Computed values

formula	case	functional	remark	result
bare Al(111)	C atom (in C4F4; bonded to 2 F and C, and to Al of the surface) of reacted hexafluorobutadiene (split into 2 × F (on Al) and C4F4 (on Al)), coverage 0.91 per nm²	r2SCAN+rVV10	other products may be lower	C–F bond length 1.40 Å; interatomic distance between bonded C atoms 1.48 Å; carbon–aluminum bond distance to the surface 2.08 Å; height above the topmost non-hydrogen atom of the adsorbate-free surface 2.3 Å
InSb (space group F-43m) doped with 9.0×10²⁰ cm⁻³ Ge occupying 6.25% of the In sublattice	periodic array of neutral dopants, at the undoped r2SCAN+rVV10 lattice, no spin-orbit coupling	HSE06 on r2SCAN geometries	not checked against measurements; unreliable, as the coarse k-mesh may polarize the carriers falsely; its carriers are neither clearly free nor bound	difference in valence band edge energy between spin channels (minority minus majority) 0.017 eV